Calculated properties

La2Rh3Sn (space group No. 166) by r2SCAN => formation energy -0.8 eV/atom